DFT results

With the study of adsorption in BEEF-vdW (on RPBE's structures), we obtain for a (10-11) slab of rhombohedral Au3 Co1 Sb8 (space group R-3) (slab: large) a spread of the adsorption energy of COOH over BEEF-vdW's ensemble of 0.22 eV, a spread of the adsorption energy of HCOO over BEEF-vdW's ensemble of 0.24 eV and a spread of the adsorption energy of COOH less that of HCOO over BEEF-vdW's ensemble of 0.13 eV. With the study of adsorption in BEEF-vdW (on RPBE's structures), we obtain for the (111) surface of L12 AgAu3 (space group Pm-3m) (slab: large) a spread of the adsorption energy of COOH over BEEF-vdW's ensemble of 0.19 eV, a spread of the adsorption energy of HCOO over BEEF-vdW's ensemble of 0.23 eV and a spread of the adsorption energy of COOH less that of HCOO over BEEF-vdW's ensemble of 0.18 eV. Calculations on a (111) slab of fcc gold with the study of adsorption in BEEF-vdW (on RPBE's structures) yield a spread of the adsorption energy of COOH over BEEF-vdW's ensemble of 0.18 eV, a spread of the adsorption energy of COOH less that of HCOO over BEEF-vdW's ensemble of 0.12 eV and a spread of the adsorption energy of HCOO over BEEF-vdW's ensemble of 0.20 eV. Calculations on a (001) slab of tetragonal Al1 C1 Co2 (space group P4/mmm) (slab: large) with the study of adsorption in BEEF-vdW (on RPBE's structures) yield a spread of the adsorption energy of COOH over BEEF-vdW's ensemble of 0.20 eV, a spread of the adsorption energy of HCOO over BEEF-vdW's ensemble of 0.21 eV and a spread of the adsorption energy of COOH less that of HCOO over BEEF-vdW's ensemble of 0.11 eV.